Simulation summary

H interstitial in amorphous InGaZnO4 (cooling rate 3 K/ps), mean over 6 sites with 1×Ga + 1×Zn around each
functional: HSE06
remark: a learned potential made the glass; probably too shallow; leaves out levels buried in the valence band
position of the filled H Kohn–Sham state relative to the CBM at charge -1: -1.92 eV

interstitial F in amorphous In-Ga-Zn oxide (In:Ga:Zn = 2:3:1), at a site where it rests at charge -1 as a fluoride ion, with F bonded to Ga at 1.88 Å, Zn at 1.97 Å, Fermi level at the conduction band minimum, against ½F2
functional: HSE06 (relaxed in HSE06)
remark: a learned potential made the glass; not checked against measurements; one site in one model; includes a lasting rearrangement of the glass
energy required to form the defect in charge state -1: -2.53 eV

gas-phase ion-pair formation e⁻ + In(OiPr) → In⁺ + OiPr⁻ + e⁻
functional: CCSD(T)//ωB97X-D3(BJ)
remark: not checked against measurements
reaction threshold energy from thermochemistry at 0 K: 7.50 eV

gas-phase reaction ScCl2(hmds) → ScCl2 + hmds, hmds: bis(trimethylsilyl)amido
functional: a collision-limit estimate on ωB97M(2)//PBE0-D3(BJ)
remark: not checked against measurements
upper-limit estimate of log10(k_∞ / s⁻¹) at T = 200 °C: -34.3
upper-limit estimate of log10(k_∞ / s⁻¹) at T = 300 °C: -24.6
upper-limit estimate of log10(k_∞ / s⁻¹) at T = 400 °C: -17.9

SiCl4/Mo(110)
functional: r2SCAN+rVV10//rev-vdW-DF2
remark: the same calculation in rev-vdW-DF2 missed its lab check
chemisorption or physisorption energy (negative if bound): -0.76 eV
formation energy (gas-phase references: HCl, SiH4, H2): -4.09 eV

clean Si-Co-Si trilayer-terminated CoSi2(111), surface Co atom (bonded to 7 Si, and to Cl of the adsorbate; 0.5 Å below the adsorbate-free surface's top heavy atom) beside reacted SiH2Cl2 (split into ClH2Si (on Co and Si) and Cl (on Co and Si)), coverage 0.91 × 10¹⁴ cm⁻²
functional: RPBE ΔSCF on r2SCAN+rVV10 geometries
remark: its lab check passed, but had no case like this; its calibration, in a metal, may not carry over; other products may be lower
Co 2p3/2 BE (vs. E_F, one-point calibration to experiment): 778.30 eV

the reaction Al(C2H5)3* → Al(C2H5)2* + C2H5* on Al-terminated RuAl(100)
functional: rev-vdW-DF2
remark: this method puts whole depositions too far uphill
ΔE_r (each adsorbed species calculated separately): 0.29 eV

3C-SiC (F-43m) with P on 0.926% of the C sites (4.5×10²⁰ cm⁻³), periodic array of neutral dopants, at the undoped r2SCAN lattice, no spin-orbit coupling
functional: TASK on r2SCAN geometries
remark: not checked against measurements
E_F − E_C (rigid-band approximation, undoped host at the same electron concentration): 0.324 eV
density of states at the Fermi energy for a rigid-band model of the pristine host with equal electron density: 2.2e+21 per eV per cm³